First-principles data

trigonal Ga$_{3}$AlNAs$_{3}$ (space group P3m1)
functional: LDA
volume: 19.3 Å³/atom